Simulation summary

HgS (Pmn21) by r²SCAN+rVV10 → mean electron effective mass 0.24 m_e; vs observed: HgS (β, F-43m): electron mass 0.028 m_e
C12H18N8O6 (P-1) by r²SCAN+rVV10 → mean electron effective mass 7.70 m_e
RaSi7P10 (P1) by r2SCAN meta-GGA → mean electron effective mass 0.40 m_e
Sr3LaMn2W2O12 (P21) by r²SCAN+U → mean electron effective mass 1.40 m_e
RbGeSbBr6 (P312) by r²SCAN+rVV10 → mean electron effective mass 0.84 m_e
HTeO3 (Pna21) by r²SCAN+rVV10 → mean electron effective mass 5.30 m_e
ScHCl2 (P63/mmc) by r²SCAN+rVV10 → mean electron effective mass 3.30 m_e
Na2CaWF8 (Pmmm) by r²SCAN+U → mean electron effective mass 1.90 m_e
Rb2Al2O(AsO4)2 (P-1) by r2SCAN meta-GGA → mean electron effective mass 0.50 m_e
TlCu2PdCl8 (P-1) by r²SCAN+rVV10 → mean electron effective mass 12.00 m_e
Sr2Pb (Pnma) by r2SCAN meta-GGA → mean electron effective mass 0.10 m_e
SrSn4Te6 (P1) by r²SCAN+rVV10 → mean electron effective mass 0.36 m_e
LiGdOSe (P4/nmm) by r2SCAN meta-GGA → mean electron effective mass 1.40 m_e
C7H7Cl2NO2S (P-1) by r²SCAN+rVV10 → mean electron effective mass 5.40 m_e
CsRb2PuCl8 (P2/m) by r²SCAN+rVV10 → mean electron effective mass 15.00 m_e
In2SiClF5 (I4mm) by r2SCAN meta-GGA → mean electron effective mass 0.71 m_e
Ba3PbCl8 (I4/mmm) by r²SCAN+rVV10 → mean electron effective mass 1.10 m_e
Er2PoS2 (Immm) by r²SCAN+rVV10 → mean electron effective mass 0.64 m_e
KEuCu2F8 (I422) by r2SCAN meta-GGA → mean electron effective mass 26.00 m_e
Na4LaSc3Se8 (R-3m) by r2SCAN meta-GGA → mean electron effective mass 0.87 m_e
CsRb(BF4)2 (R-3m) by r2SCAN meta-GGA → mean electron effective mass 0.58 m_e
Tl3Y3NpS8 (R-3m) by r²SCAN+rVV10 → mean electron effective mass 4.30 m_e
NH4AgWS4 (I-4) by r²SCAN+rVV10 → mean electron effective mass 1.90 m_e
Ba2YF7 (Pnma) by r2SCAN meta-GGA → mean electron effective mass 0.59 m_e